Calculated properties

vitreous HfSiO4, reaction Hf-O + CH3OH → Hf-OCH3 + H-O of one molecule with one Hf-O bond, in the reaction product formed at one typical 2.02 Å bond, where the attacked Hf had 6 O ligands and the departing O bound 3 Hf at 113° and 147° to that bond by r²SCAN+rVV10 (remark: a learned potential made the glass; other bonds change too; the attacked bond doesn't fully break) -> separation between the Hf under attack and the departing O 2.42 Å, distance of the molecule's oxygen atom from the attacked hafnium atom 1.95 Å, O–H distance (O from the molecule, H the transferred atom) 2.39 Å, d(O_leaving–H_transferred) 0.99 Å
monoclinic HfO2 [No. 14], complex formed by a sulfur-for-oxygen substitution and a lutetium-for-hafnium substitution, charge +1, on the O site with 3 Hf at 2.04 to 2.14 Å, atom: O with 1 S at 1.72 Å, 2 Hf at 2.14 to 2.49 Å and 1 Lu at 2.21 Å, 1.7 Å from the defect by PBEsol ΔSCF on r²SCAN geometries (remark: such values missed their lab check) -> O 1s binding energy shift with respect to the corresponding site in the pristine bulk 1.91 eV, ΔEB(O 1s) relative to the perfect-crystal O site average 1.67 eV